Calculated properties

MoOClF3···Al(CH3)2F product complex formed by gas-phase ligand exchange between MoOF4 and Al(CH3)2Cl, singlet
functional: ωB97X-V
bond length d_F–Al of the additional bond between the two reacting species: 1.90 Å
Mayer bond order for the additional inter-reactant F-Al bond: 0.44
Hirshfeld partial charge summed over the first reactant's atoms: -0.01 e